Computed values

Within HSE12, MgCuP (P4/nmm) is found to have a cell volume per atom of 15.1 Å³/atom.
Within DFT-LDA, Cu4Sn (R-3m) is found to have a D(E) averaged from about 0.2 eV below to about 0.2 eV above E_F of 0.281 states/eV per atom.
Within DFT (PBEsol), Fe2CoPt3 (Cmmm) (at 10 GPa) is found to have a D(E) averaged from about 0.4 eV below to about 0.4 eV above E_F of 0.934 states/eV per atom, a spin polarization near E_F of -37.31 % and a maximum site-projected spin moment of 2.885 Bohr magnetons.
Cd2MgS3 (I4/mmm) was studied in r2SCAN meta-GGA, where its ρ equals 4.892 g/cc, its ⟨d_NN⟩ equals 2.665 Å, its a-axis lattice constant equals 3.808 Å, its lattice constant c equals 16.17 Å and its Mg-site bond length averaged over the 6 nearest neighbours equals 2.674 Å.
Within r2SCAN meta-GGA, YAuZn2Ge (I4mm) is found to have a calculated band-gap energy of 0.00 eV.
Pb4Cd2Se5Te (P-3m1) was studied in r2SCAN meta-GGA, where its electron band mass equals 0.17 mₑ.
Si4Ge3Sn (Pmm2) (+3% biaxial strain in the (010) plane) was studied in SevenNet-l3i5 (machine-learned potential), where its cell volume per atom equals 24.1 Å³/atom.
TmCuGe (P63mc) was studied in SevenNet-l3i5 (machine-learned potential), where its VRH shear modulus G equals 42.23 GPa, its Hill-averaged Young's modulus equals 110.4 GPa, its elastic stiffness coefficient c11 equals 164.6 GPa, its elastic stiffness coefficient c12 equals 79.87 GPa, its elastic stiffness coefficient c13 equals 70.27 GPa and its elastic stiffness coefficient c33 equals 109.8 GPa.